First-principles data

RuAl in Pm-3m, dissolved Be, rich limits set by the pure elements or spontaneous vacancies, ignoring other compounds by RPBE on r²SCAN geometries (remark: the same calculation in r2SCAN missed its lab check; this route is in doubt) => activation energy for Ru-vacancy-mediated diffusion at equilibrium under Ru-rich conditions, referenced to the most stable site 4.33 eV, equilibrium Ea for Al-vacancy-assisted diffusion from the ground-state site, Ru-rich 5.02 eV, equilibrium Ea for Ru-vacancy-assisted diffusion from the ground-state site, Al-rich 2.28 eV, activation energy for Al-vacancy-mediated diffusion at equilibrium under Al-rich conditions, referenced to the most stable site 8.05 eV
diamond cubic Si in Fd-3m, Ga on Si's site next to interstitial Co, charge 0, spin 1, about C3v symmetry, nucleus: Si with 4 Si at 2.36 to 2.39 Å and 1 Co at 2.75 Å, 2.75 Å from the atom with the most spin, mean of 3 alike by HSE06 (remark: the isotropic part lacks core polarization) => ²⁹Si isotropic hf coupling (Axx + Ayy + Azz)/3 -9.18 MHz, anisotropic part b of the silicon-29 hyperfine interaction (where A∥ = a + 2b) -0.63 MHz
R3m-phase InGaZnO4 doped on the In site at V/(V + In) = 11.1 at.% (1.4×10²¹ V atoms/cm³), crystalline, separate Ga and Zn layers, periodic dopants (q = 0, site sym. m), undoped r2SCAN cell, w/o SOC by HSE06 on r²SCAN geometries (remark: not checked against measurements; another form is close in energy, and other methods may prefer it; the relaxation didn't fully converge) => calculated majority-channel V d gap-level centroid, E − E_VBM 1.05 eV, calculated lower edge of the majority-spin in-gap V d band relative to the VBM 0.97 eV, calculated top of the majority-spin V d level in the gap above the valence band edge 1.12 eV, filling of the majority-spin V d level in the gap 100 %, share on V of the majority-spin V d level in the gap 81 %
a-InGaZnO4 surface at a coverage of 6.9 OH/nm², band of the symmetric Si-Cl stretch of Cl bonded to Si (mixed with the skeletal bend at Si bonded to Cl, two O and Si; one mode per cell) at the reacting site after the step O-H* + O-Si(SiCl3)Cl2* → (O)2Si(SiCl3)Cl* + HCl (earlier: Si2Cl6 binds at O-H and loses Cl as HCl; SiCl3 = trichlorosilyl), A_cell = 1.2 nm² by rev-vdW-DF2 (remark: such values missed their lab check in r2SCAN+rVV10; one small patch, and a learned potential made the glass; the product may have lower forms; less sure, as it couples to atoms that were held) => harmonic normal-mode frequency 410 1/cm
initially bare TiN(100), after adsorbing 5.6 S per nm², 0.71 nm² cell by r²SCAN+rVV10 (remark: a rebuilt layer, which a real surface needn't reach) => number of back bonds broken in the simulation cell 1
InAs in F-43m, under a constant hydrostatic pressure of 4 GPa by RPBE => length of lattice vector a 6.098 angstrom [lab value: InAs (zinc blende, F-43m) at ambient pressure: a = 6.05 Å]
(101)-oriented alpha-cristobalite SiO2 with 4.9 Q3 Si-OH surface sites per nm², band of the Si-O stretch of OH bonded to Hf and Si (one mode per cell) at the reacting site after the step O-H* + Hf(NEt2)4 → O-Hf(NEt2)3* + HNEt2, A_cell = 1.6 nm² by r²SCAN+rVV10 (remark: the product may have lower forms) => average length of the stretching bonds 1.649 angstrom, Cartesian interatomic force constant along the bond 22.3 eV/Å², share of the assigned vibration in the band 80 %
isolated slab of 6 cation layers cleaved from bulk rutile TiO2 (P42/mnm) along the (110) plane, Sr-doped on Ti sites in a 2×1 cell, 1 Sr and 1 O vacancy per 38 Å² cell, bare, dopants in the middle layers by one-shot HSE06 on r²SCAN+rVV10 orbitals and geometries (remark: not checked against measurements; the k-mesh can miss a band edge) => E_vac − E_VBM at the surface with the higher E_vac 8.48 eV, ionisation energy I measured to the lower of the slab's two vacuum levels 7.96 eV
monoclinic gallium sesquioxide, interstitial O, net magnetization 0 μB (q = 0), 1 μB (q = -1), metastable geometry for q = 0 by DD-r²SCAN (remark: a lower electronic state was found; one charge is never the lowest (negative U); such values missed their lab check) => relaxation energy in charge state 0, from the equilibrium geometry of charge state -1 3.00 eV
cubic tungsten mononitride in Pm-3m, interstitial C, lowest-energy site, C coordinated by 6 W by r2SCAN => lowest of the three local vibrational mode energies of C (host atoms fixed) 81 meV, intermediate ħω of the three localized C modes in a rigid host lattice 81 meV, highest C vibrational frequency ħω in the rigid-lattice approximation 81 meV
H/Ge(001)-(2×1), H-covered everywhere but the reaction site, reaction CH3* + H* → CH4(g) (recombinative desorption) at neighbouring atoms of two dimers in one row (Ge-CH3 and Sn-H), lateral cell area of 2.56 nm² by r²SCAN+rVV10 (remark: not checked against measurements) => energy of reaction to the separated products 0.87 eV, reaction energy with products still adsorbed 0.71 eV, desorption energy E_des (gaseous product) 0.16 eV
initially bare GaAs(110), after adsorbing 11.8 F per nm², reaction HF(g) → F(surface) + 1/2 H2(g), 1.35 nm² cell by rev-vdW-DF2//r²SCAN+rVV10 (remark: r2SCAN+rVV10 missed its lab check on metals; a rebuilt layer, which a real surface needn't reach) => mean energy of reaction for building up this coverage from zero -0.58 eV
orthorhombic hafnium(IV) oxide in Pca2_1, Y atom occupying a Hf lattice site complexed with a Sr atom occupying a Hf lattice site, charge 0, spin 1/2, about C1 symmetry, nucleus: Hf with 7 O at 2.06 to 2.20 Å, 2.12 Å from the atom with the most spin by DD-PBE0 on HSE06 geometries (remark: a lower, rearranged state exists; the electron may be partly the host's own) => integrated spin magnetization in the atom's Voronoi volume -0.018 electrons
reconstruction of the clean β-phase Si3N4 (0001) face, after HF adsorption (6.0 molecules nm⁻²), removal of one surface atom as NH3(g), A = 1.50 nm² per surface cell by rev-vdW-DF2//r²SCAN+rVV10 (remark: not checked against measurements; a rebuilt layer, which a real surface needn't reach; an upper bound) => minimum removal energy over the sites sampled, any ligands coming from the surface 5.30 eV
SiH2I2* → SiHI2* + H* step on Co/Si-terminated CoSi(100) carrying 1.3 preadsorbed N,N'-diisopropylacetamidinate (iPr-amd) ligands per nm², 1.56 nm² cell, iPr-amd: N,N'-diisopropylacetamidinate by r²SCAN+rVV10//rev-vdW-DF2 (remark: not checked against measurements; a bond is so stretched that an adsorbate may be little more than its pieces; the slab's lower magnetic state isn't used) => surface reaction energy ΔE, each adsorbate in its own cell -0.54 eV
the aqueous oxidation of the Ge-Ge bond of GeH(GeH3)2-GeH3 (a cluster model of germanium) by H2O2 with HCl, 3 further explicit waters, etchant at 1 mol/L, its parts already together, one-step oxidation by r²SCAN-D4/SMD//B3LYP-D4 (remark: this method missed its lab check) => relative Gibbs energy of the pre-reactive complex (25 °C, separated reactants as zero) 30.6 kJ mol⁻¹, GTS − G_reactants (separated reactants) for making 2 Ge-O bonds, breaking Ge-Ge and O-O and transferring H, at 25 °C 95.7 kJ mol⁻¹, product-complex free energy at 25 °C, referenced to the free reactants -330.3 kJ mol⁻¹
periclase (magnesium monoxide), B atom occupying a Mg lattice site complexed with an Al atom occupying a Mg lattice site, charge +1, spin 1/2, about Cs symmetry, nucleus: O with 1 B at 1.53 Å and 5 Mg at 2.09 to 2.39 Å, 1.53 Å from the atom with the most spin, mean of 2 alike by HSE06 => ¹⁷O A_iso -64.5 MHz, anisotropic part b of the ¹⁷O hyperfine interaction (A∥ = a_iso + 2b) -6.22 MHz, ¹⁷O quadrupole coupling constant -4.25 MHz, EFG asymmetry parameter η 0.08, integrated spin magnetization in the atom's Voronoi volume 0.045 electrons, atomic s spin population ρs (PAW sphere) 0.007 electrons
bulk MnCl2 in R-3m, etch reaction MnCl2(s) + 2 CH3OH(g) → Mn(OCH3)2(g) + 2 HCl(g) by RPBE//r²SCAN+rVV10 (remark: only r2SCAN+rVV10 has a lab check's verdict) => overall ΔE per removed atom 2.55 eV
InF3(01-12), ligand transfer F* + SiCl4 → Cl* + SiFCl3, which hands Cl to a top In atom (originally bonded to 6 F; already with 1 Cl in place of as many F), 1.17 nm² cell by rev-vdW-DF2//r²SCAN+rVV10 (remark: not checked against measurements; other bonds change too) => ΔE from separated reactants to adsorbed products, prior to desorption -0.76 eV
otherwise clean GaP(110), reaction SH* → S* + H* (decomposition of an adsorbed fragment; the group's H moves to a surface P atom that is three or more bonds from its site, and its S atom bonds to a surface Ga atom that is two bonds from its site) at two bonded surface atoms (Ga-SH and P-H), 1.25 nm² cell by HSE06-D3(BJ)//r²SCAN+rVV10 (remark: not checked against measurements) => reaction energy 0.71 eV, reaction energy (to the product, at the best site found) 0.51 eV
Sn_n cluster (n = 6) adsorbed on a 1T-phase HfS2 monolayer, lowest-energy structure found, unreacted with the surface by PBEsol (remark: the same calculation in r2SCAN+rVV10 missed its lab check) => island binding energy per atom with respect to well-separated adatoms (> 0 if bound) 0.30 eV, E_(N−1) + E1 − EN (adsorbed clusters and isolated adatom) 0.82 eV, E_4 + E_2 − EN (adsorbed clusters, N the total number of atoms) 1.14 eV, E_3 + E_3 − EN (adsorbed clusters, N the total number of atoms) 1.70 eV
hexagonal rhenium in P6_3/mmc, Hf diffusion via vacancies, Re-site substitutional–vacancy pair, vacancy also on the Re site by optB86b-vdW on r²SCAN geometries (remark: not checked against measurements) => in-plane migration barrier, (001) plane 1.70 eV, upper-bound activation energy for migration in three dimensions 1.81 eV, E_saddle,max (solute hops) − E_min (solute–vacancy pair) 0.17 eV, solute–vacancy binding enthalpy at 0 K (positive when the pair is bound) 0.49 eV
surface-fluorinated monoclinic HfO2(-111) (F coverage: 18.3 atoms/nm²), reaction Hf(acac)* + F* + Hacac(g) → Hf(acac)2* + HF(g) at a top Hf atom (originally bonded to 6 F; already out on the surface, 6.3 Å from its lattice site), on a reconstructed surface, cell area 1.31 nm² by HSE06-D3(BJ)//r²SCAN+rVV10 (remark: not checked against measurements; the surface has many rebuilt forms, and lower ones may exist; the surface is metastable, as it has a lower form) => reaction energy of the ligand's uptake -0.82 eV
trigonal lithium metaniobate, Mn atom occupying a Nb lattice site by r²SCAN with HSE06 band edges (remark: less sure for a partly filled d or f shell; a charge may not be stable; the host's gap is unsure; this method missed its lab check) => (+2/+1) double donor level above the valence band 1.14 eV, (+2/+1) double donor level below the conduction band 3.89 eV, (+1/0) donor level above the valence band 1.36 eV, (+1/0) donor level below the conduction band 3.67 eV, (0/-1) acceptor level above the valence band 1.51 eV, (0/-1) acceptor level below the conduction band 3.52 eV
wurtzite aluminium nitride, Zn atom occupying an Al lattice site complexed with a C atom occupying a N lattice site, charge-state-specific ground-state geometry by r2SCAN (remark: not checked against measurements) => relaxation volume in charge state -1 with the Fermi level at the valence band maximum 7.2 Å³, ΔV_rel (q = -1, EF = EC) 0.4 Å³, change in formation energy per unit tensile biaxial strain in the (001) plane for charge state -1 with the Fermi level at the valence band maximum -309 meV/%, slope of defect formation energy vs. tensile strain, uniaxial stress along [100], charge -1, Fermi level at the valence band edge -110 meV/%
polar Pca2₁ phase of ZrO2 with 3.12 cat.% Mg and 3.12 cat.% Mo, σ = 0, Zr30MgMoO64 SQS (one configuration), homogeneous P reversal through Pbcm, O anions traversing the metal planes by r²SCAN+rVV10 => average displacement of the anions with respect to the cations 0.711 angstrom, average effective charge carried by an anion during switching -2.02 e
a 4-atom Zn cluster on bare InP(110), lowest form found, unreacted with the surface by rev-vdW-DF2 (remark: the same calculation in r2SCAN+rVV10 missed its lab check; the flat form isn't level) => formation energy per atom relative to the bulk metal 0.37 eV, mean adsorption energy per atom relative to free atoms (positive = exothermic) 0.73 eV
hexagonal molybdenum(IV) telluride, I atom occupying a Te lattice site, optimal growth conditions for doping, I at -1.06 eV and Te at -0.35 eV on a chemical-potential scale where the pure elements are 0 by r²SCAN+rVV10 with HSE06 band edges (remark: the defect may not keep this charge in a larger cell; not checked against measurements) => formation energy E_f of the defect with charge -3 for a Fermi level at the top of the valence band 6.35 eV
amorphous Ga-Zn-O with Ga:Zn = 1:1, O atom (bonded to 1 Ga and 3 Zn; 3.17 Å from the defect) at interstitial H (charge -1; as a hydroxyl; nearest metals Zn at 2.2 Å, Zn at 2.3 Å, Zn at 2.4 Å, Zn at 2.5 Å and Zn at 2.8 Å) by r2SCAN (remark: such values missed their lab check; a learned potential made the glass; metals trap two of the electrons; includes a lasting rearrangement of the glass) => nuclear quadrupole coupling constant C_Q of ¹⁷O -4.56 MHz, EFG asymmetry parameter η 0.63
gaseous Mo(allyl)(CO)2, name: (allyl)dicarbonylmolybdenum by CCSD(T)//ωB97X-D3(BJ) (remark: not checked against measurements; a ground state's spin is unsure) => vertical ionization potential 7.33 eV, IP_ad 6.68 eV, vertical electron affinity (VEA) 1.62 eV, AEA 1.96 eV
H/Ge(001)-(2×1), reaction Si2H6(g) + H* → Si2H5* + H2(g) (exchange with a surface group; the molecule's Si atom gives one of its own H atoms to the leaving group, and takes the surface's) at a surface Ge atom, lateral cell area of 2.56 nm² by r²SCAN+rVV10 => zero-point energy correction to the activation energy from the adsorbed state -0.11 eV, zero-point energy correction to the transition-state energy relative to the separated reactants -0.08 eV, ZPE contribution to the adsorption energy of the precursor state before reaction 0.04 eV, difference in zero-point energy between the separated products and the separated reactants (products minus reactants) -0.10 eV
rutile tin(IV) oxide in P4_2/mnm, Rh atom occupying a Sn lattice site, charge +1, spin 1, about D2h symmetry, nucleus: Sn with 6 O at 2.05 to 2.10 Å, 3.2 Å from the atom with the most spin, mean of 2 alike by HSE06 (remark: the isotropic part lacks core polarization) => isotropic component of the tin-119 hyperfine tensor 52.2 MHz, anisotropic ¹¹⁹Sn hyperfine coupling constant b (A∥ = a + 2b) 0.63 MHz